DFT results

| Compound | Symmetry | Theory | Remark | Bulk over shear modulus | Longitudinal sound speed [km/s] | Transverse sound speed [km/s] | Mean sound speed [km/s] | Debye temperature [K] | Minimum lattice thermal conductivity [W/(m K)] |
|---|---|---|---|---|---|---|---|---|---|
| Ca3Mn2O6 | I4/mmm | r²SCAN+U | - | 1.67 | 7.82 | 4.51 | 5.01 | 649 | 1.8 |
| BaV10O17 | C2/c | r²SCAN+U | - | 1.96 | 7.66 | 4.22 | 4.71 | 633 | 1.8 |
| Sr<sub>2</sub>Y<sub>3</sub>Te<sub>6</sub> | C2/m, No. 12 | r²SCAN+rVV10 | metallic, and in good metals electrons carry most of the heat | 1.60 | 3.71 | 2.17 | 2.40 | 219 | 0.42 |
| NbV<sub>2</sub>Al | Fm-3m, No. 225 | DFT-r2SCAN | - | 1.71 | 6.57 | 3.77 | 4.19 | 500 | 1.3 |
| Hf<sub>3</sub>Co<sub>2</sub>Zn<sub>3</sub> | P-62m, No. 189 | DFT-r2SCAN | metallic, and in good metals electrons carry most of the heat | 2.86 | 4.13 | 2.02 | 2.27 | 267 | 0.71 |
| Rh<sub>9</sub>Ir<sub>2</sub>Zn | P4/mmm, No. 123 | DFT-r2SCAN | metallic, and in good metals electrons carry most of the heat | 1.89 | 5.85 | 3.26 | 3.63 | 451 | 1.2 |
| ScCo<sub>2</sub>SiC | Cmcm, No. 63 | DFT-r2SCAN | metallic, and in good metals electrons carry most of the heat | 2.11 | 7.50 | 4.04 | 4.51 | 589 | 1.7 |
| half-Heusler TiPdSn | F-43m, No. 216 | DFT-r2SCAN | - | 2.47 | 5.12 | 2.63 | 2.94 | 325 | 0.79 |
| Ag<sub>4</sub>HgCl<sub>7</sub> | P-1, No. 2 | r²SCAN+rVV10 | metallic, and in good metals electrons carry most of the heat | 3.50 | 2.90 | 1.32 | 1.49 | 156 | 0.38 |
| YAsS<sub>3</sub> | Ama2, No. 40 | r²SCAN+rVV10 | - | 2.16 | 3.46 | 1.85 | 2.06 | 205 | 0.44 |
| Au2TiIn | Fm-3m | DFT-r2SCAN | metallic, and in good metals electrons carry most of the heat | 4.65 | 3.65 | 1.49 | 1.69 | 192 | 0.54 |
| Ag<sub>3</sub>F<sub>4</sub> | I-42d, No. 122 | DFT-r2SCAN | - | 4.53 | 3.29 | 1.36 | 1.54 | 192 | 0.59 |
| SrVAsO<sub>6</sub> | P-31c, No. 163 | DFT-r2SCAN | - | 2.37 | 6.37 | 3.31 | 3.71 | 474 | 1.3 |
| double perovskite Ca<sub>2</sub>CrTaO<sub>6</sub> | - | r²SCAN+U | - | 1.74 | 7.43 | 4.24 | 4.71 | 622 | 1.7 |
| Sr<sub>2</sub>BN<sub>2</sub>I | P2<sub>1</sub>/m, No. 11 | DFT-r2SCAN | - | 2.43 | 3.82 | 1.97 | 2.21 | 227 | 0.52 |
| Na(H3PO4)(H2PO4) | P21/c | DFT-r2SCAN | - | 2.63 | 4.63 | 2.33 | 2.61 | 352 | 1.1 |